Calculated properties

Compound, Space group, Method, Result
InAl2NP2, P3m1, PBEsol, ΔHf -0.32 eV per atom
Sc2CuAgTe4, Ima2, r2SCAN0, calculated direct band gap 1.956 eV
IrHgS4, "P2/m, #10", M11-L, electronic DOS in a window of about ±0.2 eV centered on the Fermi energy 0.558 states/eV per atom
Li3AgY4Se8, "P-3m1, #164", r2SCAN, bulk modulus K 47 GPa